According to LDA+SOC, UCoP$_{2}$ (space group P4/nmm) (uniaxial [001] strain of +3%, laterally clamped) has an average DOS within approximately ±0.2 eV of the Fermi level of 1.859 states/eV per atom, a highest spin moment of any atom of 1.051 μB and a highest atom-resolved orbital moment m$_{L}$ in absolute value of 1.426 μB.